Computed values

crystal  symmetry  functional  energy relative to the composition-weighted average of ZnCdAs4 and ZnHgAs4 in their F222 forms [meV per atom]
ordered Zn0.5Cd0.25Hg0.25As2  C222  SOGGA  0.222